Calculated properties

Task: estimate the GGA-PBEsol result for SrPbCl4 (R-3m).
Answer: electron effective mass m* 0.76 m_e

Q: What does PBE0@PBE give for CdZnTe2 (Pmm2) (+1.5% biaxial strain in the (001) plane)?
A: The calculated bandgap is 2.12 eV.

Q: What does GFN1-xTB (tight binding) give for TiO (P-6m2)?
A: The ΔE relative to C2/m is 189.5 meV per atom.

Q: What does MACE-MPA-0 (machine-learned potential) give for MnFePtNi9 (P3m1) ((0001)-plane biaxial strain: -0.8%)?
A: The energy difference ΔE with respect to the unstrained lattice is 2.055 meV per atom and the average in-plane stress (tensile positive) is -3.614 GPa.

Q: What does GGA-PBEsol give for Fe5Ni (Cmmm) (+6.75% [100]/[010] shear strain)?
A: The magnetization M is 2.28 Bohr magnetons per atom.

Task: estimate the PET-OMat-S (machine-learned potential) result for VMoH (Cm).
Answer: E_form -0.10 eV per atom

Task: estimate the PET-OMat-S (machine-learned potential) result for Cs3NbAl2Si3 (P-62m).
Answer: lowest Γ-point phonon frequency excluding acoustic modes (imaginary reported as negative) 51.67 1/cm

Task: estimate the GGA-PBE result for K2TaNbO6 (Pmm2).
Answer: lattice constant a 4.012 Å, lattice parameter b 8.025 Å, unit-cell parameter c 4.106 Å, theoretical density 5.627 g cm⁻³ and average nearest-neighbor distance ⟨d_NN⟩ 2.119 Å

Task: estimate the r²SCAN result for TaVO5 (I4mm).
Answer: calculated minimum direct energy gap 0.444 eV

Task: estimate the PET-OMat-S (machine-learned potential) result for Pt2Ni2SiGe3 (Pm) ((001)-plane biaxial strain: +3%).
Answer: energy difference ΔE with respect to the unstrained lattice 15.19 meV per atom and average in-plane stress (tensile positive) 5.214 GPa

Task: estimate the PW91 result for RbAuSe (Cmcm) ((100)-plane biaxial strain: +2.4%).
Answer: directional harmonic mean hole mass ⟨1/m_h*⟩⁻¹ 0.867 m_e, energy difference ΔE with respect to the unstrained lattice 2.803 meV per atom and average in-plane stress (tensile positive) 0.514 GPa

Q: What does LDA give for In2BAl2As5 (R3m) (remark: doubtful)?
A: The mean density of states in a window of roughly ±0.2 eV centred on E_F is 0.034 states/eV per atom.

Q: What does LDA give for In2AlB3N6 (P3m1)?
A: The V/N is 10.6 Å³ per atom.

Task: estimate the PBE+U result for GdTlMo2O8 (P4/nnc).
Answer: V/N 16.0 Å³ per atom

Task: estimate the r²SCAN result for CrIr3 (Pm-3m).
Answer: magnetization M 0.36 Bohr magnetons per atom

Task: estimate the GGA-PBE result for VW3Ge2Si6 (Cm).
Answer: mean density of states in a window of roughly ±0.4 eV centred on E_F 0.262 states/eV per atom